Simulation summary

At the r2SCAN+rVV10 level, Re3B (Cmcm) shows a formation energy of -0.2 eV atom⁻¹.